| crystal | case | functional | remark | result |
|---|---|---|---|---|
| amorphous SiO2 surface with an OH density of 4.1 nm⁻² | reaction FC6H4NH2 → C6H5FN* + H* (by N-H scission, opening one of the surface's Si-O bonds), 1.45 nm² periodic slab, gas held at 10 Pa | transition-state theory on ωB97M-V//r²SCAN+rVV10 | r2SCAN+rVV10 missed its lab check on sticking probabilities; one patch of a glass that a learned potential made; the slab has a lower form; with estimated vibrations | decadic logarithm of the rate coefficient in s⁻¹ for reaction out of the adsorbed state at 250 °C -4.0 |
| clean (110) facet of W | reaction [CH3S]* + HfCp(NMe2)3 → NMe2* + [CH3S]Hf(C5H5)(NMe2)2 (HfCp(NMe2)3 = (cyclopentadienyl)tris(dimethylamido)hafnium) at a full inhibitor layer of methanethiol (bound by MeSH → CH3S* + ½ H2; 8.1 per nm²), 1.48 nm² periodic slab, gas held at 10 Pa | transition-state theory on optB88-vdW//r²SCAN+rVV10 | not checked against measurements; from a constrained structure, not a true saddle; with estimated vibrations | decadic logarithm of the rate coefficient in s⁻¹ for reaction out of the adsorbed state at 250 °C -44.3 |
| β-Si3N4(0001) with 6.0 OH and 6.0 NH per nm² | reaction N-H* + Ru(EtCp)(NC4H4) → N-Ru(EtCp)* + pyrrole (Ru(EtCp)(NC4H4) = (ethylcyclopentadienyl)(pyrrolyl)ruthenium), 1.50 nm² cell, gas at 10 Pa | transition-state theory on ωB97M-V//r²SCAN+rVV10 | r2SCAN+rVV10 missed its lab check on sticking probabilities; a higher saddle may lie on the way; other bonds change too; the saddle may be that of another motion; the slab has a lower form; with estimated vibrations | decadic logarithm of the rate coefficient in s⁻¹ for reaction out of the adsorbed state at 250 °C -1.2 |
| bare TiN(100) | reaction [C5H7O2]* + RuO4 → [C5H7O2]O2RuO2* at a full inhibitor layer of acetylacetone (enol) (bound by Hacac → C5H7O2* + ½ H2; 3.4 per nm²), 1.78 nm² cell, gas at 10 Pa | transition-state theory on rev-vdW-DF2//r²SCAN+rVV10 | not checked against measurements; each molecule is taken to wait as the bound ion; its electronic state is in doubt; the adsorbed precursor is ionized, so this holds only at about one per cell; with estimated vibrations | decadic logarithm of the rate coefficient in s⁻¹ for reaction out of the adsorbed state at 250 °C -0.3 |
| amorphous Al2O3 surface with an OH density of 7.2 nm⁻² | reaction O-[C2H6ClSi]* + MoCl5 → O-MoCl4* + [C2H6ClSi]Cl at a full inhibitor layer of dichlorodimethylsilane (bound by SiMe2Cl2 + H* → SiC2H6Cl* + HCl; 3.6 per nm²), less one molecule per cell,, 1.11 nm² periodic slab, gas held at 10 Pa | transition-state theory on HSE06-D3(BJ)//r²SCAN+rVV10 | not checked against measurements; an unconfirmed saddle; one patch of a glass that a learned potential made; the slab has a lower form; with estimated vibrations | decadic logarithm of the rate coefficient in s⁻¹ for reaction out of the adsorbed state at 400 °C 0.4 |
| amorphous WO3 with 4.1 × 10¹⁴ OH/cm² (model of W native oxide) | reaction H2 → H* + H*, 1.46 nm² periodic slab, gas held at 10 Pa | transition-state theory on HSE06-D3(BJ)//r²SCAN+rVV10 | r2SCAN+rVV10 missed its lab check on barriers; one patch of a glass that a learned potential made; with estimated vibrations | decadic logarithm of the rate coefficient in s⁻¹ for reaction out of the adsorbed state at 250 °C -4.3 |
| monoclinic ZrO2(-111), hydroxylated (4.5 bridging OH per nm²) | reaction Hf(NMe2)4 → Hf(NMe2)3* + NMe2* (Hf(NMe2)4 = tetrakis(dimethylamido)hafnium), 1.33 nm² periodic slab, gas held at 10 Pa | transition-state theory on HSE06-D3(BJ)//r²SCAN+rVV10 | r2SCAN+rVV10 missed its lab check on sticking probabilities; includes a rearrangement of the surface; with estimated vibrations | decadic logarithm of the rate coefficient in s⁻¹ for reaction out of the adsorbed state at 250 °C 0.7 |
| amorphous HfO2 surface with an OH density of 6.7 nm⁻² | reaction O-H* + HfCp2Me2 → O-Hf(C5H5)Me2* + CpH (HfCp2Me2 = bis(cyclopentadienyl)dimethylhafnium) at a full inhibitor layer of (dimethylamino)trimethylsilane (bound by SiMe3(NMe2) + H* → SiC3H9* + C2H7N; 2.5 per nm²), 1.19 nm² periodic slab, gas held at 10 Pa | transition-state theory on optB88-vdW//r²SCAN+rVV10 | not checked against measurements; from a constrained structure, not a true saddle; one patch of a glass that a learned potential made; with estimated vibrations | decadic logarithm of the rate coefficient in s⁻¹ for reaction out of the adsorbed state at 250 °C -10.1 |
| Cu2O(100) with 5.6 bridging OH/nm² (model of native copper oxide) | reaction Hf(NMe2)4 → Hf(NMe2)3* + NMe2* (Hf(NMe2)4 = tetrakis(dimethylamido)hafnium) at a full inhibitor layer of bis(dimethylamino)dimethylsilane (bound by SiMe2(NMe2)2 + H* → SiC4H12N* + C2H7N; 1.4 per nm²), less one molecule per cell,, 1.43 nm² periodic slab, gas held at 10 Pa | transition-state theory on HSE06-D3(BJ)//r²SCAN+rVV10 | not checked against measurements; from a constrained structure, not a true saddle; with estimated vibrations | decadic logarithm of the rate coefficient in s⁻¹ for reaction out of the adsorbed state at 250 °C 5.9 |
| bare Ru(0001) | reaction [C4H7O]* + HfCp(NMe2)3 → NMe2* + [C4H7O]Hf(C5H5)(NMe2)2* (HfCp(NMe2)3 = (cyclopentadienyl)tris(dimethylamido)hafnium) at a full inhibitor layer of butanal (bound by butanal → C4H7O* + ½ H2; 3.8 per nm²), 1.57 nm² cell, gas at 10 Pa | transition-state theory on rev-vdW-DF2//r²SCAN+rVV10 | not checked against measurements; an unconfirmed saddle; with estimated vibrations | decadic logarithm of the rate coefficient in s⁻¹ for reaction out of the adsorbed state at 250 °C -17.1 |
| Si(100)-(2×1):H with one H per dimer atom | reaction AcOH → C2H4O2* (in which the surface's Si-Si bond parts; AcOH = acetic acid), 1.18 nm² periodic slab, gas held at 10 Pa | transition-state theory on optB88-vdW//r²SCAN+rVV10 | r2SCAN+rVV10 missed its lab check on sticking probabilities; with estimated vibrations | decadic logarithm of the rate coefficient in s⁻¹ for reaction out of the adsorbed state at 250 °C -2.8 |
| clean (110) facet of Mo | reaction MeSH → SMe* + H* (by S-H scission; MeSH = methanethiol), 1.12 nm² periodic slab, gas held at 10 Pa | transition-state theory on rev-vdW-DF2//r²SCAN+rVV10 | this method missed its lab check on sticking probabilities; with estimated vibrations | decadic logarithm of the rate coefficient in s⁻¹ for reaction out of the adsorbed state at 250 °C 12.0 |
| amorphous TiO2 surface with an OH density of 4.1 nm⁻² | reaction MoOF4 → MoOF3* + F*, 1.46 nm² periodic slab, gas held at 10 Pa | transition-state theory on rev-vdW-DF2//r²SCAN+rVV10 | this method missed its lab check on sticking probabilities; a lower path may exist; one patch of a glass that a learned potential made; with estimated vibrations | decadic logarithm of the rate coefficient in s⁻¹ for reaction out of the adsorbed state at 250 °C 7.2 |
| clean (111) facet of Cu | reaction Hf(NMe2)4 → Hf(NMe2)3* + NMe2* (Hf(NMe2)4 = tetrakis(dimethylamido)hafnium) at a full inhibitor layer of methanesulfonic acid (bound by MeSO3H → CH3SO3* + ½ H2; 5.4 per nm²), 1.48 nm² periodic slab, gas held at 10 Pa | transition-state theory on rev-vdW-DF2//r²SCAN+rVV10 | not checked against measurements; a lower path may exist; the inhibitors move aside, over an unknown barrier; the reference layer relaxed to a lower form; with estimated vibrations | decadic logarithm of the rate coefficient in s⁻¹ for reaction out of the adsorbed state at 250 °C -9.5 |
| GaN(0001) with 3/4 ML OH and 1/4 ML H2O on the top-layer Ga atoms | reaction O-H* + SiMe3(NMe2) → O-SiMe3* + HNMe2 (SiMe3(NMe2) = (dimethylamino)trimethylsilane), 1.05 nm² periodic slab, gas held at 10 Pa | transition-state theory on HSE06-D3(BJ)//r²SCAN+rVV10 | r2SCAN+rVV10 missed its lab check on sticking probabilities; the polar slab has an unscreened field; the saddle may be that of another motion; the slab has a lower form; with estimated vibrations | decadic logarithm of the rate coefficient in s⁻¹ for reaction out of the adsorbed state at 250 °C -5.1 |
| H/Si0.5Ge0.5(100)-(2×1) (two H per dimer, one on each atom) | reaction Ge-H* + SiH2Cl2 → Ge-SiH2Cl* + HCl, 1.22 nm² periodic slab, gas held at 10 Pa | transition-state theory on HSE06-D3(BJ)//r²SCAN+rVV10 | r2SCAN+rVV10 missed its lab check on sticking probabilities; one random arrangement of the alloy; with estimated vibrations | decadic logarithm of the rate coefficient in s⁻¹ for reaction out of the adsorbed state at 250 °C -3.7 |
| amorphous Ta2O5 with 4.7 OH per nm² | reaction C4H12NSi* + H2O → C4H13NOSi + H* at a full inhibitor layer of bis(dimethylamino)dimethylsilane (bound by SiMe2(NMe2)2 + H* → SiC4H12N* + C2H7N; 3.1 per nm²), 1.27 nm² cell, gas at 10 Pa | transition-state theory on optB88-vdW//r²SCAN+rVV10 | r2SCAN+rVV10 missed its lab check on layers' densities and losses; a higher saddle may lie on the way; one patch of a glass that a learned potential made; the slab has a lower form; with estimated vibrations | decadic logarithm of the rate coefficient in s⁻¹ for reaction out of the adsorbed state at 250 °C -3.7 |